Calculated properties

Crystal	Space group	System	Functional	Remark	Basal-plane resistivity due to electron-phonon scattering at 300 K [micro-ohm cm]	e-ph resistivity at 300 K (I ∥ c) [micro-ohm cm]	λ_e-ph	Electron MFP at 300 K [nm]	measured
TaAuZn4	P6/mmm, hexagonal	-	DFT (r2SCAN)	-	28.96	16.04	0.446	6.304	-
Ti2CS	R3m, rhombohedral	at the lattice parameters of Hf2CS	DFT-PBEsol	doubtful	47.80	96.37	0.135	9.696	unstrained Ti2CS (MAX phase, P63/mmc): resistivity 52 μΩ cm (300 K, residual resistivity ratio 2.3)
CuGaSn	P4/nmm	-	DFT (r2SCAN)	-	9.448	12.69	0.544	10.15	-
Pt2Pd	I4/mmm, tetragonal	-	DFT (r2SCAN)	-	10.96	10.89	0.512	5.584	-
PtRu	R-3m, rhombohedral	at the lattice parameters of PtCu	DFT (r2SCAN)	-	9.760	7.823	0.609	5.024	-
Zr2PdN	R3m	-	DFT (r2SCAN)	-	50.88	202.3	0.624	2.537	-
tantalum digermanide	I4/mmm, tetragonal	at the lattice parameters of MoGe2	DFT (r2SCAN)	-	7.354	10.36	0.242	16.91	unstrained TaGe2 (P6222): resistivity 70.5 μΩ cm (298 K)
ordered In0.25Ga0.75Y	P4/mmm, tetragonal	-	DFT (r2SCAN)	-	27.53	27.92	0.327	8.188	-
TaV3Si2C2	P3m1, trigonal	at the lattice parameters of TaV3Ga2C2	DFT (r2SCAN)	-	27.43	104.3	0.613	3.429	-
ScCuAg	I4mm, tetragonal	-	DFT (r2SCAN)	-	10.37	12.14	0.176	14.95	-
V2IrC	R-3m	-	DFT (r2SCAN)	-	18.95	70.09	0.653	3.617	-
Mg3RhCu2	P4/mmm	-	DFT (r2SCAN)	-	7.010	6.272	0.244	16.96	-
HfNb2C2	R-3m, rhombohedral	-	DFT (r2SCAN)	-	15.69	19.20	0.241	13.44	-
In2AlP3	P-3m1, trigonal	-3% biaxial strain parallel to (0001), zero out-of-plane strain	DFT (r2SCAN)	-	37.96	41.23	0.810	3.738	-
Zn2MgAl2	I4/mmm, tetragonal	-	DFT (r2SCAN)	-	6.136	23.19	0.398	15.95	-
La2Sc2Sn2N	I4/mmm, tetragonal	-	DFT (r2SCAN)	doubtful	135.8	144.9	0.407	2.263	-
Ca3AuAl3Ge2	P-62m, hexagonal	-	DFT (r2SCAN)	doubtful	46.33	50.68	0.162	17.10	-
ZrNb4VN6	R3	-	DFT (r2SCAN)	-	64.39	34.56	0.343	4.727	-
Y2Ga2Se	R-3m, rhombohedral	-	DFT (r2SCAN)	-	34.59	27.30	0.214	12.84	-
Sc2PO	R-3m, rhombohedral	-	DFT (r2SCAN)	-	42.05	26.96	0.663	4.095	-
Au5Al	P4/mmm, tetragonal	at the lattice parameters of Pt5Al	DFT (r2SCAN)	-	4.141	5.272	0.220	25.24	-
VTa3	P4/mmm, tetragonal	-	DFT-PBEsol	-	17.67	17.55	1.102	2.610	-
HfCuGe	P-6m2, hexagonal	at the lattice parameters of HfCuSn	DFT-PBEsol	-	127.0	106.5	0.551	2.645	-
Zr2PdIn	P4/mmm, tetragonal	-	DFT (r2SCAN)	-	31.70	25.30	0.495	5.035	-